scalar-relativistic PBE0 predicts that the S–Ca pair (neutral atoms, isolated) (state: lowest found, energy reference: free atoms) (remark: not checked against measurements) has an interaction energy (1 Å apart) of 80.62 eV, an interaction energy (1.1 Å apart) of 51.60 eV, an interaction energy (1.2 Å apart) of 33.72 eV, an interaction energy (1.3 Å apart) of 22.78 eV, an interaction energy (1.4 Å apart) of 15.10 eV and an interaction energy (1.5 Å apart) of 9.701 eV.
r²SCAN with a full core hole gives an O atom (of a hydroxyl; neighbours Zn at 2.01 Å (which has 5 O), Zn at 2.04 Å (4 O), Zn at 2.08 Å (5 O); H at 1.007 Å; 1.01 Å from the defect) at interstitial H (charge +1; as a hydroxyl; nearest metals Zn at 2.3 Å, Zn at 2.3 Å, Zn at 2.5 Å, In at 2.6 Å and In at 2.7 Å) in amorphous In-Ga-Zn-O (In:Ga:Zn = 3:1:2) (remark: such values missed their lab check; a learned potential made the glass) a shift of the onset of the O K-edge absorption (relative to the same atom without the defect) of 1.56 eV and a shift of the centroid of the O K-edge absorption (relative to the same atom without the defect) of 0.83 eV.
ωB97X-D3(BJ) gives gaseous TaCl3(OH)⁻ (singlet, anion of: trichloro(hydroxo)tantalum) a Hirshfeld charge on the Ta atom of 0.18 e, a least positive Hirshfeld charge on one Cl atom of -0.34 e, a most positive Hirshfeld charge on one Cl atom of -0.29 e and a Hirshfeld charge on the hydroxo ligand of -0.23 e.
ωB97M(2)//PBE0-D3(BJ) gives the gas-phase reaction SnH3(tBu) → SnH3 + tBu a bond dissociation enthalpy at 298 K of 254.4 kJ/mol.
r2SCAN meta-GGA predicts that H<sub>i</sub> in Ge (charge state -1) has an on-site force constant of H (softest direction) of 2.0 eV/Å², an on-site force constant of H (intermediate direction) of 2.0 eV/Å² and an on-site force constant of H (stiffest direction) of 7.7 eV/Å².
ωB97M-V//ωB97X-D3(BJ) predicts that gaseous SnMe2Cl2 (name: dichlorodimethyltin) has a Sn 5p share of the extra electron's orbital in the relaxed anion of 37 %, a Cl 3p share of the extra electron's orbital in the relaxed anion of 25 %, a Sn 5s share of the extra electron's orbital in the relaxed anion of 23 %, a C 2p share of the extra electron's orbital in the relaxed anion of 8 % and a root-mean-square radius of the extra electron's orbital in the relaxed anion of 2.2 Å.
r2SCAN meta-GGA gives O interstitial in amorphous In-Ga-Zn-O (In:Ga:Zn = 3:1:1) (at a site where it rests at charge 0 as a peroxide ion, with O bonded to In at 2.16 Å, In at 2.19 Å, and O bonded to In at 2.16 Å, In at 2.19 Å, Zn at 2.48 Å) (remark: a learned potential made the glass; not checked against measurements, and a related check on crystals missed; a single hole may be bound too weakly; one site in one model) a transition level below conduction band (0/-1) of 0.62 eV, a transition level below conduction band (-1/-2) of 0.55 eV, a transition level above valence band (0/-1) of 0.44 eV and a transition level above valence band (-1/-2) of 0.51 eV.
r²SCAN-D4/SMD//B3LYP-D4 gives Si–O bond scission in aqueous Si(OH)F<sub>2</sub>-OSi(OH)<sub>3</sub>, a molecular model of SiO<sub>2</sub>, by H2O with the aid of H<sub>3</sub>PO<sub>4</sub> (3 additional explicit water molecules, 1 M etchant, associative mechanism) (remark: this method missed its lab check; in ωB97M-V/SMD it lies below a neighboring minimum, so is no barrier from that side) a Gibbs energy of the third transition state relative to the separated reactants (H transfer, 25 °C) of 29.1 kJ/mol.
transition-state theory on optB88-vdW//r²SCAN+rVV10 gives the reaction O-H* + HfCpCl3 → O-Hf(C5H5)Cl2* + HCl (HfCpCl3 = trichloro(cyclopentadienyl)hafnium) at a full inhibitor layer of bis(dimethylamino)dimethylsilane (bound by SiMe2(NMe2)2 + H* → SiC4H12N* + C2H7N; 1.7 per nm²), less one molecule per cell, on amorphous HfO<sub>2</sub> film surface with an areal OH density of 6.7/nm² (1.19 nm² supercell, gas pressure 10 Pa) (remark: not checked against measurements; from a constrained structure, not a true saddle; one patch of a glass that a learned potential made; with estimated vibrations) a log10 of the rate constant of the reaction from the adsorbed state in s⁻¹ (250 °C) of 9.4.
B2GP-PLYP-D3(BJ)//ωB97X-D3(BJ) predicts that the gas-phase electron-impact dissociative ionization e + SnH<sub>3</sub>(SH) → SnH<sub>3</sub>⁺ + SH + 2e (remark: not checked against measurements) has a thermochemical threshold energy at 0 K of 10.65 eV.
collision-limit rate theory on CCSD(T)//ωB97X-D3(BJ) gives the homogeneous gas reaction in which NbF5 and AlCl3 swap ligands to yield NbClF4 and AlCl2F (remark: not checked against measurements; no saddle was found, and the real rate may be far lower; the pair may be trapped as a complex) a log10 of an upper bound on the rate constant in cm³ molecule⁻¹ s⁻¹ (100 °C, high-pressure limit) of -9.7, a log10 of an upper bound on the rate constant in cm³ molecule⁻¹ s⁻¹ (200 °C, high-pressure limit) of -9.6, a log10 of an upper bound on the rate constant in cm³ molecule⁻¹ s⁻¹ (300 °C, high-pressure limit) of -9.6 and a log10 of an upper bound on the rate constant in cm³ molecule⁻¹ s⁻¹ (400 °C, high-pressure limit) of -9.5.
r2SCAN meta-GGA predicts that the recoil ejection of N from the surface of bare AlN(10-10) (kick 25° from the outward normal at a random open azimuth to the N atom, which has 3 N-Al bonds to the surface and is outermost, 0.93 nm² cell at 0 K) (remark: not checked against measurements) has a frozen-atom removal energy (to take neutral N far away with every atom frozen) of 8.98 eV.
rev-vdW-DF2 gives Mo(321) slab with a NO adsorbate layer (simulation cell of 1.11 nm² in the surface plane) a work function (5.4 per nm²) of 5.52 eV, a mean Bader charge per adsorbate (5.4 per nm²) of -1.31 e, a work function (9.0 per nm²) of 6.32 eV, a mean Bader charge per adsorbate (9.0 per nm²) of -1.19 e, a work function (10.8 per nm²) of 6.62 eV and a mean Bader charge per adsorbate (10.8 per nm²) of -1.13 e.
LAK on r²SCAN geometries gives an H atom (neighbours Ga at 1.67 Å (which has 4 O), In at 2.03 Å (5 O); nearest O at 2.49 and 2.50 Å) at an O vacancy holding two H (charge 0; as two H on metals; the missing O was bonded to 2 In, 1 Ga and 1 Zn; nearest metals Ga at 2.1 Å, In at 2.2 Å, Zn at 2.3 Å, In at 2.5 Å and Zn at 3.2 Å) in a-InGaZnO<sub>4</sub> (remark: such values missed their lab check, which had only other elements; a learned potential made the glass) a quadrupole coupling C_Q of ²H of 0.051 MHz and a field-gradient asymmetry η of 0.60.
r²SCAN+rVV10 gives one Ne atom in hydrogenated a-Si containing 10 atomic percent hydrogen (represented by H<sub>12</sub>Si<sub>108</sub>) (lowest-energy interstitial site of one cell, centre 2.24 Å from the nearest pristine host atom, shortest contact with the host Ne···H 2.36 Å, static configuration) (remark: a learned potential made the glass) a harmonic wavenumber of the guest with the glass held still (highest mode) of 140 cm-1, a harmonic wavenumber of the guest with the glass held still (2nd highest mode) of 70 cm-1 and a harmonic wavenumber of the guest with the glass held still (3rd highest mode) of 60 cm-1.
r²SCAN+rVV10 predicts that the reaction BuSH → SBu* + H* (by S-H scission, on the surface's metal atoms; BuSH = butanethiol) on W(110), with half a layer of O in threefold hollows (2×1) (1.13 nm² cell) (remark: not checked against measurements) has a reaction energy (from the separated reactants to the adsorbed products, with the surface annealed) of -2.71 eV.
r²SCAN+rVV10 predicts that a shorted parallel-plate capacitor made of (0001)-oriented WZ GaN and (111)-oriented, silicon-terminated CoSi<sub>2</sub> electrodes (8-cation-layer film, CaF2-type CoSi<sub>2</sub> strained to the film lattice, abrupt monodomain model) (remark: not checked against measurements; an electrode reconstructed; a band edge is near the Fermi level in r2SCAN+rVV10, so carriers may spill into the film) has an out-of-plane polarization in the film's middle as a share of the bulk's of 102 %.
ωB97M-V/SMD//B3LYP-D4 gives the aqueous cleavage of the Si-O bond of SiF3-OSi(CH3)3 (a cluster model of a silylated oxide or low-k film) by H3PO4 (3 additional explicit water molecules, 1 M etchant, associative mechanism) (remark: this method missed its lab check) an electronic energy of the third intermediate relative to the separated reactants (adduct) of -56.4 kJ/mol, an electronic energy of the fourth transition state relative to the separated reactants (Si-O breaks) of -16.3 kJ/mol and an electronic energy of the product complex relative to the separated reactants of -33.0 kJ/mol.
rev-vdW-DF2 predicts that the reaction Ru(EtCp)2* → Ru(EtCp)* + (EtCp)* on Ru(10-11) (remark: the saddle is mainly another motion than the bond's breaking) has a Ru-C distance in the transition state (breaking bond) of 2.20 Å, a magnitude of the transition state's imaginary frequency (rigid slab) of 76 cm-1, a net Bader charge on the adsorbate in the transition state of -0.17 e and a zero-point correction to the forward barrier of -0.09 eV.
LAK on r²SCAN geometries gives an O atom (bonded to 4 In; 3.91 Å from the defect) at an O vacancy (charge 0; the missing O was bonded to 3 In; nearest metals In at 1.8 Å, In at 1.8 Å, In at 2.5 Å, In at 3.4 Å and In at 3.7 Å) in amorphous In2O3 (remark: such values missed their lab check; a learned potential made the glass) a quadrupole coupling C_Q of ¹⁷O of -1.72 MHz.
harmonic transition-state theory on RPBE//rev-vdW-DF2 gives the reaction HI* → H* + I* on Al-terminated θ-CuAl2(001) precovered with 13.7 O per nm² (simulation cell of 1.46 nm² in the surface plane) (remark: the surface itself rearranges; the layer rearranges into a lower form than its reference; the layer has a lower arrangement that the search missed; the barrier may be far too high, as the path may not begin at the reactant's lowest pose; the saddle has no imaginary mode on a rigid slab; counts from the reactant's rearranged layer; the top may be too high, as its layer is in a higher form than the reactant's; may include a further rebuilding of the surface; the saddle is mainly another motion than the bond's breaking) a log10 of the backward rate constant in s⁻¹ (300 °C, per site at unit coverages) of -21.9.
r²SCAN+rVV10 gives Hf<sub>0.5</sub>Zr<sub>0.5</sub>O<sub>2</sub> in the monoclinic P21/c phase with cation-site fractions of 3.12% Al and 3.12% Ga and a compensating O-site vacancy fraction of 1.56% (zero stress, one Hf<sub>15</sub>Zr<sub>15</sub>AlGaO<sub>63</sub> special quasirandom structure (SQS)) an effective coordination number of Al of 5.6, a mean bond length of Al of 1.952 Å, an effective coordination number of Hf of 6.6, a mean bond length of Hf of 2.123 Å, an effective coordination number of Zr of 6.5 and a mean bond length of Zr of 2.129 Å.
transition-state theory on r²SCAN+rVV10 predicts that the reaction O-H* + HfCp(NMe2)3 → O-Hf(C5H5)(NMe2)2* + HNMe2 (HfCp(NMe2)3 = (cyclopentadienyl)tris(dimethylamido)hafnium) at a full inhibitor layer of pivalic acid (bound by tBuCOOH + OH* → C5H9O2* + H2O; 2.8 per nm²), less one molecule per cell, on amorphous SiO<sub>2</sub> film surface with an areal OH density of 4.1/nm² (1.45 nm² supercell, gas pressure 10 Pa) (remark: not checked against measurements; an unconfirmed saddle; one patch of a glass that a learned potential made; the separated products may be too high; the slab has a lower form; with estimated vibrations) has a log10 of the net rate per site in s⁻¹, ignoring competing reactions (150 °C) of -3.6, a log10 of the net rate per site in s⁻¹, ignoring competing reactions (250 °C) of -3.9 and a log10 of the net rate per site in s⁻¹, ignoring competing reactions (350 °C) of -4.0.
transition-state theory on optB88-vdW//r²SCAN+rVV10 predicts that the reaction Si-H* + HfCl4 → Si-HfCl3* + HCl on Si(100)-(2×1):H with one H per dimer atom (1.18 nm² supercell, gas pressure 10 Pa) (remark: r2SCAN+rVV10 missed its lab check on sticking probabilities; with estimated vibrations) has a log10 of the rate constant of the reaction from the adsorbed state in s⁻¹ (250 °C) of -4.4.
RPBE ΔSCF on r²SCAN+rVV10 geometries predicts that a surface Ir atom (bonded to 9 Ir, and to Ti of the adsorbate; 0.1 Å above the adsorbate-free surface's top heavy atom) beside intact adsorbed TiCl4 on adsorbate-free Ir (111) facet (surface concentration Γ = 0.98 nm⁻²) (remark: its lab check passed, but had no case like this) has a core-level Ir 4f7/2 binding energy (from the Fermi level, calibrated to one measured line) of 60.47 eV and a core-level Ir 4f7/2 binding-energy shift (relative to the substrate's own line) of -0.34 eV.
RPBE//r²SCAN+rVV10 predicts that the etch step (*N)2SiF2 + CHF3(g) → (*N)SiF3 + *N(CHF2) (CHF3 breaking the Si-N back bond; once the site has reacted with 1 HF) on amorphous Si<sub>3</sub>N<sub>4</sub> terminated with 4.3 F atoms and 4.3 NH groups per nm² (fourfold-coordinated Si, initially 1.58/1.58 Å from its F neighbors and 1.72/1.74 Å from its N neighbors, 1.72 Å bond dissociates, 1.16 nm² simulation cell) (remark: not checked against measurements; its edge-sharing tetrahedra may be unusually reactive; one patch of a glass that a learned potential made; one site of one small amorphous model; the surface is metastable, as it has a lower form) has a reaction energy (from the separated reactants to the product) of 0.02 eV.
r²SCAN+rVV10 gives Ga-Gd co-doped wurtzite AlN with 8.33% Ga and 8.33% Gd on the cation sites (stress-free, Al<sub>40</sub>Ga<sub>4</sub>Gd<sub>4</sub>N<sub>48</sub> SQS supercell, one configuration, monodomain) (remark: not checked against measurements) a piezoelectric constant e33 of 1.49 C/m², a piezoelectric constant e31 of -0.57 C/m², a piezoelectric constant e15 of -0.38 C/m² and a piezoelectric constant e31,f of a clamped film of -1.06 C/m².
ωB97X-D3(BJ) predicts that the gas-phase protolysis Pt(CH3)2(cod) + HCOOH → Pt(HCOO)(CH3)(cod) + CH4 (cod: 1,5-cyclooctadiene) has an activation entropy at 298 K and 1 bar (from separated reactants, singlet path) of -170.0 J/(mol K) and a zero-point contribution to the activation enthalpy (from separated reactants, singlet path) of -8.3 kJ/mol.
ωB97X-D3(BJ) predicts that the transition state of the gas-phase reaction WF6 + SiF(OH)(OSiH3)2 → W(OSiF(OSiH3)2)F5 + HF (singlet path; second reactant: a molecular model of a silanol beside a fluoride; surface modeled: silica) has a W-F distance (breaking bond) of 2.20 Å, a W-F Mayer bond order (breaking bond) of 0.49, a H-O distance (breaking bond) of 1.27 Å, a H-O Mayer bond order (breaking bond) of 0.34, a W-O distance (forming bond) of 2.02 Å and a W-O Mayer bond order (forming bond) of 0.78.
HSE06 (partly with r²SCAN force constants) + T-matrix predicts that F<sub>C</sub> in zincblende SiC (charge state +3) (remark: not checked against measurements; the defect's scattering is probably a little low; a weak resonance can come from the cell's size; rough, as a distortion around the defect is nearly unstable) has a resonant phonon-scattering frequency of 3.6 THz.
PBE0-D3(BJ)//ωB97X-D3(BJ) gives the gas-phase dissociative ionization e⁻ + Zr(SiH3)(OMe)3 → Zr(SiH3)(OMe)2⁺ + OCH3 + 2 e⁻ (remark: not checked against measurements) a thermochemical threshold energy at 0 K of 11.03 eV.
r²SCAN on r²SCAN+rVV10 geometries predicts that an N atom (bonded to 3 C; one of 2 alike) of intact adsorbed 1,3-dimethylimidazol-2-ylidene on Si0.5Ge0.5(100)-(2×1), with one H on each dimer atom (coverage 0.82 per nm²) (remark: one random arrangement of the alloy; at best metastable, as a reacted form is lower; a bond of the surface opens) has a Bader charge of N (ground state) of -1.32 e.